{"formula": "tetragonal Li3Cu2P2", "sg": "P-4m2", "case": "element: Li", "xc": "DFT (r2SCAN)", "average binding energy E_b of Li in the voids of the host lattice [eV atom⁻¹]": 0.86, "average Li insertion potential vs. Li metal [V]": 0.86, "volumetric strain ΔV/V_0 due to filling with Li [%]": 6.6, "decomposition energy after filling with lithium (negative if stable) [meV/atom]": 78}